Calculated properties

We ran r²SCAN with semicore states on an O atom (bonded to 1 In, 1 Ga and 1 Zn at 1.80 to 2.09 Å) in amorphous InGaZnO4 of low density (5.24 g/cm³) (defect-free, quenched sample 5) (remark: such values missed their lab check; a learned potential made the glass) and found that its quadrupole coupling C_Q of ¹⁷O is 5.74 MHz.

We ran ωB97X-D3(BJ) on the homogeneous gas reaction B(CH$_{3}$)$_{3}$ + SiH$_{2}$ → CH$_{3}$B(CH$_{3}$)SiH$_{2}$CH$_{3}$ (bond insertion) and found that its B-C distance (broken bond, in the product) is 3.28 Å, its B-C Mayer bond order (broken bond, in the product) is 0.00, its B-Si distance (new bond in the product) is 2.03 Å, its B-Si Mayer bond order (new bond in the product) is 0.97, its Si-C distance (new bond in the product) is 1.88 Å and its Si-C Mayer bond order (new bond in the product) is 1.11.

We ran r²SCAN+rVV10 on RuO4 adsorbed on bare tetragonal W2N(001), of the β-Mo2N type (1.46 nm² supercell) (remark: the slab has a lower form) and found that its shortest distance from the molecule's O to the surface's W is 1.82 Å, its elongation of the molecule's most stretched Ru-O bond on adsorption is 20 % and its net Bader charge of the adsorbed molecule is -2.83 e.

When an isolated system of one neutral cobalt atom and one neutral zirconium atom (collision: head-on, energy: CM frame, electronic state: lowest found) is calculated with scalar-relativistic PBE0 (remark: not checked against measurements), the distance of closest approach (at 1 eV) is 1.589 Å, the distance of closest approach (at 3 eV) is 1.517 Å, the distance of closest approach (at 10 eV) is 1.381 Å, the distance of closest approach (at 30 eV) is 1.211 Å, the distance of closest approach (at 100 eV) is 0.993 Å and the distance of closest approach (at 300 eV) is 0.795 Å.

When Si-Ge bond breaking by HF(aq) in SiGe modeled as a SiH$_{2}$F-GeH$_{3}$ cluster (3 additional explicit water molecules, 1 M etchant, associative mechanism) is calculated with PBE0-D3(BJ)/SMD//B3LYP-D4 (remark: this method missed its lab check; ωB97M-V's barriers for Ge and SiGe are far above those from measured etch rates), the Gibbs energy barrier at 25 °C (largest rise from the reactants or any minimum reached first) is 71.7 kJ/mol and the log10 of the Eyring rate per bond in s⁻¹ (25 °C, 1 mol/L of etchant) is 0.2.

We ran HSE06 on r²SCAN geometries on 4H-SiC (space group P6₃mc) in which Bi replaces 2.78% of the C atoms (1.3×10²¹ cm⁻³) (ordered array of neutral impurities on hexagonal (h) sites, 4 nearest-neighbor Si, pure host's r2SCAN lattice, local symmetry 3m, spin-orbit coupling neglected) (remark: not checked against measurements; another form is close in energy, and other methods may prefer it; dopant states pin the Fermi level, so the carrier count is an estimate) and found that its shift of the conduction band edge on doping (aligned at the host's cores) is -0.221 eV, its spectral weight kept by the conduction band edge is 88 %, its share of the conduction band edge on Bi is 4.9 % and its spin splitting of the conduction band edge (minority minus majority) is 0.084 eV.

We ran r²SCAN+rVV10 on P21/c-phase ZrO$_{2}$ doped with scandium (6.25% of cations), with oxygen vacancies on 1.56% of oxygen sites for charge compensation and on another 3.12% without compensation (σ = 0, single SQS configuration, Zr$_{30}$Sc$_{2}$O$_{61}$) and found that its mean Born effective charge of Sc is 4.06 e, its mean Born effective charge of Zr is 5.15 e and its mean Born effective charge of O is -2.66 e.

When a Ga atom (bonded to 4 O; 3.51 Å from the defect) at interstitial H (charge -1; as a hydroxyl; nearest metals In at 2.6 Å, In at 2.7 Å, In at 2.9 Å, In at 2.9 Å and Ga at 3.2 Å) in a-In–Ga–Zn–O with cation ratio In:Ga:Zn = 3:2:1 is calculated with HSE06 on r²SCAN geometries (remark: such values missed their lab check; a learned potential made the glass; it may ionize in a larger cell; metals trap two of the electrons, and in HSE06 such forms are almost never as stable as charge +1), the quadrupole coupling C_Q of ⁷¹Ga is -8.9 MHz.

We ran ωB97X-D3(BJ) on the gas-phase reaction Al(CH3CH(CH3)O)(CH3)2 + cyclo[OSiH2OSiH2OSiH2OSiH2] → Al(OSiH2OSiH2OSiH2OSiH2CH3)(CH3CH(CH3)O)(CH3) (second reactant: a molecular model of a siloxane ring of four Si; surface modeled: silica) and found that its Al-C distance (reacting bond in the first reactant) is 1.95 Å, its Al-C Mayer bond order (reacting bond in the first reactant) is 1.08, its Hirshfeld charge on the Al in the first reactant is 0.61 e, its Si-O distance (reacting bond in the second reactant) is 1.63 Å, its Si-O Mayer bond order (reacting bond in the second reactant) is 1.12 and its Hirshfeld charge on the Si at the reaction site in the second reactant is 0.5 e.

When the removal of one surface atom as Ni(g) on Ni(111) slab, initially bare, with Cl surface coverage of 19.2 atoms per square nanometre (0.62 nm² surface cell) is calculated with r²SCAN+rVV10 (remark: not checked against measurements; a lower structure may exist; a rebuilt layer, which a real surface needn't reach; an upper bound), the removal energy (at the easiest site found, with any ligands taken from the surface) is 4.89 eV.

We ran r²SCAN+rVV10//rev-vdW-DF2 on the reaction Al(CH3)2I* → Al(CH3)I* + CH3* on Cu(111) (remark: the same calculation in rev-vdW-DF2 missed its lab check) and found that its activation barrier from the adsorbed reactant is 0.60 eV and its energy of the transition state relative to the gas-phase reactant is -1.45 eV.

When Cu-for-Ti substitution in amorphous Ti$_{47}$N$_{33}$O$_{20}$ (arithmetic mean over sites) is calculated with r2SCAN (remark: not checked against measurements; a learned potential made the glass; only 1 site gave a value; sites were chosen for an easy hop of the host's atom), the barrier to hop into a neighbouring Ti vacancy is 0.37 eV and the activation energy of the vacancy hop relative to Ti's own (barrier difference less binding) is -0.50 eV.

We ran ωB97M-V//ωB97X-D3(BJ) on the gas-phase dissociative ionization e⁻ + HfCl3(OSiMe3) → HfCl2(OSiMe3)⁺ (rearranged) + Cl + 2 e⁻ (remark: not checked against measurements) and found that its thermochemical threshold energy at 0 K is 11.79 eV.

When cyclo[C(CHCH3)CHCHCHCH] adsorbed on Si-terminated NiSi2(111) is calculated with optB88-vdW//rev-vdW-DF2 (remark: the same calculation in rev-vdW-DF2 missed its lab check), the adsorption energy (negative if bound) is -2.22 eV and the formation energy (against CH4(g) and H2(g)) is 5.99 eV.

When the etch step (*Si)2SiF2 + HF(g) → (*Si)SiF3 + *SiH (HF breaking the Si-Si back bond; once the site has reacted with 1 HF) on Si$_{0.5}$Ge$_{0.5}$(100)(2×1) with two H per dimer (one on each atom) (reacting Si initially bonded to two F (1.60, 1.61 Å) and two Si (2.34, 2.35 Å), breaking the 2.35 Å bond, cell area 1.22 nm²) is calculated with HSE06-D3(BJ)//r²SCAN+rVV10 with a CCSD(T) cluster correction (remark: not checked against measurements; one random arrangement of the alloy), the adsorption energy before reaction (negative if bound) is -0.24 eV and the reaction energy (from the separated reactants to the product) is -1.27 eV.

When an isolated slab with 8 metal-atom layers built from bulk P21/c HfO$_{2}$ in the ($\bar{1}$01) orientation (each surface carrying 4 added H$_{2}$O per 35 Å²) is calculated with r²SCAN on r²SCAN+rVV10 geometries (remark: not checked against measurements; some molecules are loosely bound and turn easily; sensitive to the arrangement of H), the magnitude of the difference between its faces' vacuum levels is 0.01 eV.

We ran ωB97M-V//r²SCAN+rVV10 on Pt(MeCp)Me3 adsorbed on fluorinated wurtzite ZnO(10-10), with 11.9 F per nm² (0.75 intact molecules per nm²) (remark: not checked against measurements; the surface is metastable, as it has a lower form; a bond of the surface opens) and found that its adsorption energy (negative if bound) is -0.97 eV.

We ran ωB97X-D3(BJ) on gaseous AlHPh⁺ (singlet, cation of: hydrido(phenyl)aluminium) and found that its zero-point energy is 2.669 eV.

When the prismatic edge ⟨a⟩ dislocation in hexagonal zirconium [P6$_{3}$/mmc, #194] (1/3⟨11-20⟩ dislocation on (1$\bar{1}$00), line parallel to [0001], dipole separation 25 Å under periodic boundary conditions) is calculated with PBEsol (remark: not checked against measurements), the lowest change in an atom's Voronoi volume from the bulk (at the core) is -4.2 %, the highest change in an atom's Voronoi volume from the bulk (at the core) is 9.0 % and the width holding 25% to 75% of the edge component's slip is 12.5 Å.

When the unimolecular decomposition of TiF$_{4}$(C$_{2}$H$_{4}$)(g) to TiF$_{3}$(C$_{2}$H$_{4}$)(g) and F(g) is calculated with r²SCAN-D4//ωB97X-D3(BJ) (remark: not checked against measurements), the bond dissociation energy at 0 K is 5.34 eV.

When orthorhombic Pd$_{2}$B [Pnnm, #58] (grain-boundary-free, perfectly rough surfaces (p = 0), orientationally averaged) is calculated with r²SCAN + a Boltzmann size-effect model (remark: not checked against measurements; its bulk resistivity comes from a calculation that missed its lab check), the thin-film resistivity at 295 K (5 nm thick) is 28.3 μΩ cm, the thin-film resistivity at 295 K (10 nm thick) is 21.1 μΩ cm, the thin-film resistivity at 295 K (20 nm thick) is 17.2 μΩ cm and the thin-film resistivity at 295 K (50 nm thick) is 14.9 μΩ cm.

We ran r²SCAN+rVV10 on the reaction C4H12NOSi* + H2 → C4H13NOSi + H* at a full inhibitor layer of bis(dimethylamino)dimethylsilane (bound by SiMe2(NMe2)2 + H* → SiC4H12N* + C2H7N; 2.3 per nm²) on hydroxylated m-ZrO$_{2}$($\bar{1}$11), bridging OH coverage 4.5 nm⁻² (1.33 nm² supercell) (remark: this method missed its lab check on layers' densities and losses) and found that its reaction energy (from the separated reactants to the adsorbed products) is 1.47 eV.

We ran ωB97M-V/SMD//B3LYP-D4 on the aqueous reaction of [Ga(OH)$_{3}$-NH$_{2}$]⁻, a cluster representing GaN in basic solution, with HF$_{2}$⁻ to cleave the Ga-N bond (with 3 extra explicit water molecules and 1 M etchant, route where the new group first attaches to the metal) (remark: this method missed its lab check; continuum solvation is poor at so high a charge; the metal has fewer neighbors than in many solids, so may react far more easily than its film; the metal may hold too few waters; ωB97M-V's barriers on metals are below measured ones) and found that its Gibbs energy barrier at 25 °C (largest rise from the reactants or any minimum reached first) is 15.9 kJ/mol and its log10 of the Eyring rate per bond in s⁻¹ (25 °C, 1 mol/L of etchant) is 10.0.

We ran CCSD(T)//ωB97X-D3(BJ) on the gas-phase dissociative electron attachment e⁻ + V(O)Me2 → V(O)Me⁻ + CH3 (remark: not checked against measurements; some of this molecule's thresholds have a large triples correction) and found that its thermochemical threshold energy at 0 K is 1.46 eV.

We ran optB86b-vdW on r²SCAN geometries on Si solute in cubic tantalum carbide [Fm$\bar{3}$m, #225] (Δμ$_{i}$ ≤ 0 and vacancy E$_{f}$ ≥ 0 as the only bounds on the rich limits, no limits from other compounds) (remark: the same calculation in r2SCAN missed its lab check; this route is in doubt) and found that its equilibrium activation energy of diffusion by Ta vacancies, from its most stable site (Ta-rich) is 7.45 eV and its equilibrium activation energy of diffusion by Ta vacancies, from its most stable site (C-rich) is 6.85 eV.

When Ru on C's site in C [Fd-3m] (neutral) is calculated with HSE06 (remark: from a small supercell, whose images affect the defect strongly), the distance from Ru to C (the 4 nearest C) is 1.80 Å and the stretching force constant between Ru and C (the 4 nearest C) is 32.7 eV/Å².

When rutile-phase TiO$_{2}$ ((110) film clamped to the lattice of IrO2, space group Cmm2, the ideal rutile cell's axes a ≤ b) is calculated with PBEsol (remark: not checked against measurements), the lattice constant a is 4.498 Å, the lattice constant b is 4.498 Å, the lattice constant c is 3.154 Å, the volume per formula unit is 31.91 Å³ and the largest deviation of a cell angle from 90° is 0.6 degrees.

When an oxygen–hafnium divacancy in monoclinic HZO [Pc, #7] (polar orthorhombic phase, Hf and Zr in alternate (001) planes, charge -1, spin 1/2, on the O site with 2 Hf and 1 Zr at a mean 2.11 Å, about C1 symmetry, nucleus: Zr with 7 O at 2.10 to 2.25 Å, 2.1 Å from the atom with the most spin) is calculated with DD-PBE0 on HSE06 geometries (remark: this charge is never the stable one; the isotropic part is numerically unsure by about 3 MHz; the isotropic part lacks core polarization), the isotropic ⁹¹Zr hyperfine coupling a is 9.78 MHz.

We ran r²SCAN+rVV10 on polar Pca2₁ HfO$_{2}$ with cation-site fractions of 6.25% Y and 6.25% Ta (stress-free, single Hf$_{28}$Y$_{2}$Ta$_{2}$O$_{64}$ special quasirandom structure, collective polarization reversal through the Pbcm intermediate with oxygen crossing the cation planes) (remark: not checked against measurements) and found that its switching barrier is 160.4 meV per formula unit, its energy of the reversed state relative to the start, with the dopants left in place is 0.3 meV per formula unit and its spontaneous polarization (half the charge switched along c) is 67.9 μC/cm².

We ran rev-vdW-DF2 on SiH(NMe2)3 adsorbed on bare Rh(111) (coverage 1.01 per nm², reacted: split into SiC6H18N3 (on Rh) and H (on Rh), 1 Si-H bond opened) (remark: the same calculation in r2SCAN+rVV10 missed its lab check; other products may be lower) and found that its reactive adsorption energy from the gas (negative if exothermic) is -3.15 eV.

When a titanium substitutional on silicon in cubic cobalt disilicide [Fm$\bar{3}$m, #225] is calculated with LAK + defect scattering theory (remark: not checked against measurements), the residual resistivity in the dilute limit is 8.82 μΩ cm per at.%.

We ran r²SCAN+rVV10//rev-vdW-DF2 on the reaction IrCl(CO)3* → Ir(CO)3* + Cl* on Si-terminated IrSi(011) (axes b < a < c) (remark: the same calculation in rev-vdW-DF2 missed its lab check; it probably has a faster way to split) and found that its activation barrier from the adsorbed reactant is 0.27 eV and its energy of the transition state relative to the gas-phase reactant is -3.17 eV.